Simulation summary

Task: estimate the r²SCAN result for a Zn atom (bonded to 4 O; 2.56 Å from the defect) at interstitial H (charge +1; as a hydroxyl; nearest metals Ga at 2.4 Å, Zn at 2.6 Å, Ga at 2.6 Å, Zn at 3.1 Å and Ga at 3.1 Å) in amorphous Ga-Zn oxide (Ga:Zn = 5:1) (remark: not checked against measurements; a learned potential made the glass; includes a lasting rearrangement of the glass; without the cell's charged background, about 0.2 eV higher per unit of positive charge; with the core hole its sign may differ).
Answer: initial-state chemical shift of the Zn 1s binding energy from its mean in the defect-free film 0.16 eV and initial-state Zn 1s core-level shift (CLS) from the same atom's binding energy in the pristine structure 0.17 eV